DFT results

Within r2SCAN, CdGeBi2 in I-42d is found to have a lowest optical phonon frequency at Γ (imaginary shown as negative) of 14.69 cm⁻¹.
Within r2SCAN, GeSi3 in P-6m2 is found to have a lowest optical phonon frequency at Γ (imaginary shown as negative) of 73.68 cm⁻¹, a κl,avg (300 K) of 75.33 W m-1 K-1, a basal-plane (⊥ c) lattice thermal conductivity at room temperature of 89.02 W m-1 K-1, a phonon thermal conductivity along the c-axis at room temperature of 47.96 W m-1 K-1 and an isotropic average of the lattice thermal conductivity tensor at room temperature in the absence of isotopic disorder of 86.38 W m-1 K-1. As measured, Si0.75Ge0.25 (alloy, amorphous) has a thermal conductivity of 0.76 W/(m K) (298 K, sputtered film, out-of-plane) and a thermal conductivity of 0.76 W/(m K) (film, differential 3-omega).
Pd2RhIn3 in P-3m1 was studied in PBEsol, where its lowest optical phonon frequency at Γ (imaginary shown as negative) equals 72.22 cm⁻¹.
Zr2S in P63/mmc (+1.5% uniaxial strain along [0001], other dimensions held) was studied in PBEsol, where its lowest optical phonon frequency at Γ (imaginary shown as negative) equals 76.22 cm⁻¹.
Ag2CdSiSe4 in I-42m (+1% uniaxial strain along [001], other dimensions held) was studied in SevenNet-l3i5+D3(BJ) (machine-learned potential), where its lowest optical phonon frequency at Γ (imaginary shown as negative) equals 22.49 cm⁻¹.
Within MACE-MPA-0 (machine-learned potential), ScNbSe4 in C2/m is found to have a lowest optical phonon frequency at Γ (imaginary shown as negative) of -27.09 cm⁻¹.
Cu3Au-type MnPt3 (-1% biaxial strain in the (111) plane) was studied in PBEsol, where its lowest optical phonon frequency at Γ (imaginary shown as negative) equals 125.5 cm⁻¹.
Within HSE06, WMnNiAl in F-43m (+3% shear strain between [001] and [110]) is found to have a lowest optical phonon frequency at Γ (imaginary shown as negative) of 159.8 cm⁻¹.
Ca3Ni2O5 in Immm was studied in PET-OMat-S (machine-learned potential), where its lowest optical phonon frequency at Γ (imaginary shown as negative) equals 73.53 cm⁻¹.
Within PBEsol, Ge9Sn5 in R3m (remark: metallic, and in good metals electrons carry most of the heat; the lattice part leaves out scattering by electrons, so may be too high) is found to have a lowest optical phonon frequency at Γ (imaginary shown as negative) of 27.19 cm⁻¹, a κl,avg (300 K) of 15.64 W m-1 K-1, a basal-plane (⊥ c) lattice thermal conductivity at room temperature of 17.12 W m-1 K-1 and an isotropic average of the lattice thermal conductivity tensor at room temperature in the absence of isotopic disorder of 16.75 W m-1 K-1.
Within PET-MAD-S 1.6 (machine-learned potential), K3ZnF6 in P-1 (+3% biaxial strain in the (001) plane) is found to have a lowest optical phonon frequency at Γ (imaginary shown as negative) of 26.94 cm⁻¹.
Within PBEsol, NbGa3 in I4/mmm (+1.6% uniaxial strain along [001]) is found to have a lowest optical phonon frequency at Γ (imaginary shown as negative) of 80.49 cm⁻¹, a 300 K lattice-scattering resistivity in the basal plane of 25.56 μΩ·cm, a c-axis resistivity due to electron-phonon scattering at room temperature of 24.38 μΩ·cm, an electron-phonon mass enhancement parameter λ of 0.131 and an electron mean free path at room temperature of 24.12 nm.
Within PBEsol, chalcopyrite CuAlS2 in I-42d (-3% biaxial strain in the (110) plane) is found to have a lowest optical phonon frequency at Γ (imaginary shown as negative) of 72.47 cm⁻¹.
Within r2SCAN, BaVN3 in Cmcm (at 16 GPa) is found to have a lowest optical phonon frequency at Γ (imaginary shown as negative) of -407.2 cm⁻¹.
Within PET-OMAD-S+D3(BJ) (machine-learned potential), α-AgGaO2 in R-3m (+3% shear strain between [11-20] and [0001]) is found to have a lowest optical phonon frequency at Γ (imaginary shown as negative) of 75.10 cm⁻¹.
AgAl3As2Te2 in P-4m2 was studied in PBEsol, where its lowest optical phonon frequency at Γ (imaginary shown as negative) equals 31.65 cm⁻¹.
NbSi5C6 in P3m1 was studied in PET-OMAD-S (machine-learned potential), where its lowest optical phonon frequency at Γ (imaginary shown as negative) equals 45.04 cm⁻¹.
Within PBEsol, MgZn2Ga3 in Cmmm is found to have a lowest optical phonon frequency at Γ (imaginary shown as negative) of 69.99 cm⁻¹.
ZrMo2N3 in P-6m2 was studied in PET-OMAD-S (machine-learned potential), where its lowest optical phonon frequency at Γ (imaginary shown as negative) equals 75.45 cm⁻¹.
TiNb5 in Cmmm (at 7.5 GPa) was studied in PBEsol, where its lowest optical phonon frequency at Γ (imaginary shown as negative) equals 114.8 cm⁻¹.
TaNb2Au6In3 in Cmmm was studied in PBEsol, where its lowest optical phonon frequency at Γ (imaginary shown as negative) equals 63.17 cm⁻¹.
Within PBEsol, W4Rh in R-3m is found to have a lowest optical phonon frequency at Γ (imaginary shown as negative) of 67.65 cm⁻¹, a 300 K lattice-scattering resistivity in the basal plane of 52.99 μΩ·cm, a c-axis resistivity due to electron-phonon scattering at room temperature of 37.89 μΩ·cm, an electron-phonon mass enhancement parameter λ of 1.101 and an electron mean free path at room temperature of 1.893 nm.
RbPbIrH6 in P3m1 was studied in r2SCAN, where its lowest optical phonon frequency at Γ (imaginary shown as negative) equals 58.17 cm⁻¹, its ε∞ (isotropic average) equals 4.682, its isotropically averaged refractive index n(λ → ∞) equals 2.164 and its birefringence (ne − no) equals -0.500.
LuFeNO in P4/mmm was studied in PET-OMat-S (machine-learned potential), where its lowest optical phonon frequency at Γ (imaginary shown as negative) equals 126.5 cm⁻¹.